At the rev-vdW-DF2 level, CH3 adsorbed on Ru(0001) precovered with p-cymene at 0.6 molecules per nm² (1.59 nm² cell, cymene: p-cymene) (remark: this method missed its lab check on clean surfaces) shows an adsorption energy (negative if bound) of -2.37 eV. According to rev-vdW-DF2, AlCl3 adsorbed on Al-terminated γ-TiAl(110) precovered with 6.6 I per nm² (1.37 nm² cell) (remark: may include a further rebuilding of the surface; a rough estimate, and no saddle; the path's top lies elsewhere) has an energy to press the molecule through the layer, relative to the gas of 1.20 eV. According to r2SCAN, Al on Si's site with added H near the interface of nitrided SiO2 on the polar faces of 4H-SiC (0.5 Å into the 4H-SiC from interface 1 (4H-SiC Si face (0001), SiO2 nitrided)) (remark: one site in one model; its depth differs with its charge; not checked against measurements) has a binding energy (positive if bound) relative to a free H atom (Fermi level at the VBM of 4H-SiC) of 4.24 eV and a binding energy (positive if bound) relative to a free H atom (Fermi level at mid-gap of 4H-SiC) of 2.93 eV. According to PBEsol with a finer k-mesh on r2SCAN+rVV10 geometries, the RuAl(110)/w-AlN(0001)/RuAl(110) heterostructure under short-circuit boundary conditions (8 cation planes thick, CsCl-type RuAl strained to fit the film, abrupt single-domain model, polarized from bottom to top, with one N vacancy in the outermost layer at the bottom interface, one per 83 Å², neutral cell) (remark: not checked against measurements; the electrode is strained by up to 6.2%; an electrode reconstructed) has a vacancy formation energy (relative to N2 at 0 K, uncorrected) of 2.13 eV.